1. Co5Pd2Pt (P3m1): DFT-LDA cell volume per atom 11.9 Å3/atom
2. β-Ge3N4 (P63/m), +3.6% uniaxial strain along [1-100]: revPBE calculated band-gap energy 2.01 eV